First-principles data

Crystal, Symmetry, System, Theory, Remark, Substitution energy [eV]
Rb3NiO2, "P42/mnm, no. 136", "rhodium-on-nickel substitution, on 1 of 4 sublattice sites", HSE06 hybrid DFT, doubtful: two programs disagree under PBEsol, 0.73
Ti6Ni7Al16, Fm-3m, "Ge substituting for Al (12-fold site), 1 in 16", GGA-PBEsol, -, -0.06